When the aqueous oxidation of the Si-H bond of Si(OH)3-H by H2SO5 (3 further explicit waters, etchant at 1 mol/L, its parts already together, multistep oxidation) is calculated with LC-ωPBE-D3(BJ)/SMD//B3LYP-D4 (remark: this method missed its lab check; the change with temperature is unreliable), the log10 of the pseudo-first-order Eyring rate constant per bond in s⁻¹ at 80 °C and 1 mol/L preassociated etchant is -5.2 and the log10 of the pseudo-first-order Eyring rate constant per bond in s⁻¹ at 130 °C and 1 mol/L preassociated etchant is -4.1. When the Si-O bond-breaking step in wet etching of Al silicate by aqueous HF (cluster model Si(OH)$_3$-OAl(OH)$_2$(H$_2$O)) (1 M etchant, 3 more waters treated explicitly, associative channel) is calculated with ωB97M-V/C-PCM//B3LYP-D4 (remark: this method missed its lab check; the change with temperature is unreliable; the metal has fewer neighbors than in many solids, so may react far more easily than its film; the metal may hold too few waters; forms with a further bridge, which can be much lower, were left out), the log10 of the reaction rate per bond in 1/s from the Eyring equation at 80 °C with 1 M etchant is 4.7. When the aqueous HO$_2$⁻ etch step that breaks the Si-O bond of the SiO$_2$ model cluster Si(OSiH$_3$)$_3$-OH but not the etchant's O-O bond (1 M etchant, 3 more waters treated explicitly, associative channel) is calculated with LC-ωPBE-D3(BJ)/SMD//B3LYP-D4 (remark: this method missed its lab check), the log10 of the reaction rate per bond in 1/s from the Eyring equation at 25 °C with 1 M etchant is 0.1. We ran ωB97M-V/C-PCM//B3LYP-D4 on the aqueous oxidation of the Si-Ge bond of SiH2(GeH3)-GeH3 (a cluster model of SiGe) by H2O2 (1 further explicit water, etchant at 1 mol/L, one-step oxidation) (remark: this method missed its lab check; the change with temperature is unreliable; ωB97M-V's barriers for Ge and SiGe are far above those from measured etch rates) and found that its log10 of the reaction rate per bond in 1/s from the Eyring equation at 80 °C with 1 M etchant is -10.4. When In–N bond cleavage in In(OH)$_2$(H$_2$O)-NH$_2$ (a cluster model of InN) by HBr in aqueous solution (3 additional explicit water molecules, 1 M preassociated etchant, incoming ligand binds to the metal first) is calculated with LC-ωPBE-D3(BJ)/SMD//B3LYP-D4 (remark: this method missed its lab check; the change with temperature is unreliable; the metal has fewer neighbors than in many solids, so may react far more easily than its film; the metal may hold too few waters; ωB97M-V's barriers on metals are below measured ones), the log10 of the pseudo-first-order Eyring rate constant per bond in s⁻¹ at 80 °C and 1 mol/L preassociated etchant is 5.6. We ran PBE0-D3(BJ)/SMD//B3LYP-D4 on HF-induced Ga–O bond scission in Ga(OH)$_2$(H$_2$O)-OSi(OH)$_3$ (a cluster representing gallium silicate) in water (explicit solvation by 3 further H2O, 1 mol dm⁻³ etchant, mechanism in which the metal first coordinates the new ligand) (remark: this method missed its lab check; the change with temperature is unreliable; the metal has fewer neighbors than in many solids, so may react far more easily than its film; the metal may hold too few waters; ωB97M-V's barriers on metals are below measured ones; forms with a further bridge, which can be much lower, were left out) and found that its log10 of the reaction rate per bond in 1/s from the Eyring equation at 80 °C with 1 M etchant is 7.4. We ran PBE0-D3(BJ)/SMD//B3LYP-D4 on the aqueous cleavage of the Si-Ge bond of SiH(GeH3)(OH)-GeH3 (a cluster model of SiGe) by water (helped by NH3) (3 further explicit waters, etchant at 1 mol/L, associative path) (remark: this method missed its lab check; the change with temperature is unreliable; ωB97M-V's barriers for Ge and SiGe are far above those from measured etch rates) and found that its log10 of the reaction rate per bond in 1/s from the Eyring equation at 80 °C with 1 M etchant is 4.5. We ran ωB97M-V/SMD//B3LYP-D4 on H$_3$PO$_4$-assisted hydrolysis of the Si–N bond in the silicon nitride cluster model Si(NHSiH$_3$)$_2$F-NHSiH$_3$ in aqueous solution (1 M etchant, 3 more waters treated explicitly, associative channel) (remark: this method missed its lab check; ωB97M-V's Si-N barriers are far below those from measured etch rates) and found that its log10 of the reaction rate per bond in 1/s from the Eyring equation at 25 °C with 1 M etchant is 1.6. We ran ωB97M-V/C-PCM//B3LYP-D4 on aqueous acid attack by H$_3$O⁺ on cluster-modeled SiGe (SiH$_3$-GeH$_3$) with hydrolytic Si-Ge bond rupture (microsolvated by 3 additional H2O, c(etchant) = 1 mol/L, direct path without an adduct) (remark: this method missed its lab check; the change with temperature is unreliable; probably too high, as the hydronium must stay beside the bond; ωB97M-V's barriers for Ge and SiGe are far above those from measured etch rates) and found that its log10 of the reaction rate per bond in 1/s from the Eyring equation at 80 °C with 1 M etchant is -14.2 and its log10 of the reaction rate per bond in 1/s from the Eyring equation at 160 °C with 1 M etchant is -10.9.